Simulation summary

rutile GeO2 in #136, substitutional yttrium on the germanium site, charge 0, spin 1/2, about Cs symmetry, nucleus: Ge with 6 O at 1.88 to 1.91 Å, 4.28 Å from the atom with the most spin, mean of 2 alike
functional: HSE06
remark: the isotropic part lacks core polarization
⁷³Ge principal hyperfine coupling constant of smallest magnitude: 1.15 MHz
intermediate-magnitude principal value of the ⁷³Ge hyperfine tensor: 1.44 MHz
⁷³Ge principal hyperfine coupling constant (largest in magnitude): 1.45 MHz

corundum (Al2O3), complex of substitutional germanium on the aluminum site and substitutional calcium on the aluminum site, charge +1, spin 1/2, about C1 symmetry, nucleus: Ge with 6 O at 1.88 to 1.92 Å, part of the defect, 5.3 Å from the atom with the most spin
functional: HSE06
remark: the isotropic part lacks core polarization
⁷³Ge principal hyperfine coupling constant of smallest magnitude: 0.06 MHz
intermediate-magnitude principal value of the ⁷³Ge hyperfine tensor: 0.14 MHz
⁷³Ge principal hyperfine coupling constant (largest in magnitude): 0.14 MHz

cubic MgO in #225, substitutional germanium on the magnesium site, charge +1, spin 1/2, about Oh symmetry, nucleus: Ge with 6 O at 2.07 to 2.11 Å, part of the defect and with the most spin
functional: HSE06
remark: this charge is never the stable one; the isotropic part lacks core polarization
⁷³Ge principal hyperfine coupling constant of smallest magnitude: -1511 MHz
intermediate-magnitude principal value of the ⁷³Ge hyperfine tensor: -1511 MHz
⁷³Ge principal hyperfine coupling constant (largest in magnitude): -1511 MHz

α-Ge, substitutional copper, at the measured lattice, charge -2, spin 1/2, about Cs symmetry, nucleus: Ge with 1 Cu at 2.30 Å and 3 Ge at 2.43 to 2.47 Å, 3.73 Å from the atom with the most spin, mean of 2 alike
functional: HSE06
remark: probably depends on the cell's size; sensitive to the k-mesh; the isotropic part lacks core polarization
⁷³Ge principal hyperfine coupling constant of smallest magnitude: -18.7 MHz
intermediate-magnitude principal value of the ⁷³Ge hyperfine tensor: -19.3 MHz
⁷³Ge principal hyperfine coupling constant (largest in magnitude): -26.1 MHz